Calculated properties

When Li<sub>6</sub>TeO<sub>6</sub> (space group R-3) is calculated with GLLB-SC (remark: doubtful), the hole mass (harmonic mean over directions) is 6.099 m_e.